compound & case & theory & result \\
\hline
delta1-molybdenum mononitride (11-20) & 10.0 Å film & DFT (PBEsol) & E_surf 2.2 J/m^2 \\
PdNi3 & slab cut parallel to the (110) plane, about 8 Å thick ({111} on the underlying cubic axes) & DFT (r2SCAN) & magnetic moment 0.7 Bohr magnetons per atom \\